DFT results

With HSE06, we obtain for PtBa₄S₃ (Pm3̄m, cubic) a calculated band gap of 2.39 eV.
With r²SCAN, we obtain for Zn₃Li₂NaSb₃ (P3m1, trigonal) an energy of formation of -0.42 eV per atom.
Calculations on Nb₂TiB₂ (P4/mbm, tetragonal) with PBEsol yield a resistivity at 300 K of 19.6 μΩ cm.
Calculations on lithium pertechnetate (LiTcO₄) (Fd3̄m, cubic) with PBEsol yield a density of 3.48 g/cm³.